Simulation summary

r²SCAN run on Ba1 K2 O9 Ta3 [P-3m1], neutral missing K atom (v_K), 30-atom host supercell, chemical potentials taken from the elemental phases finished: formation energy = 1.8 eV
LDA (VWN) run on Mo1 V1(110) [Pm-3m], 10.7 Å thick layer finished: density of states within about 0.2 eV of the Fermi level = 0.928 states/eV per atom